Simulation summary

Within optB88-vdW//rev-vdW-DF2, the surface step HCOOH* + I* → HCOO* + HI* on the (321) face of molybdenum (remark: not checked against measurements) is found to have a reaction energy (each species adsorbed separately) of 0.99 eV.
the loss of one H atom from adsorbed CH₃NH₂ to the Ru(101̄5) surface, leaving CH₃NH* and H* was studied in rev-vdW-DF2 (remark: not checked against measurements), where its reaction energy (each species adsorbed separately) equals -0.55 eV.